Calculated properties

| crystal | symmetry | method | remark | ΔE_mix vs. Pm Sn3GeSi2N8 and Pm Zr3GeSi2N8 [meV atom⁻¹] |
|---|---|---|---|---|
| ZrSn2GeSi2N8 | Pm | MACE-MPA-0 (machine-learned potential) | doubtful: the cell and its end members may not have kept one structure | 15.43 |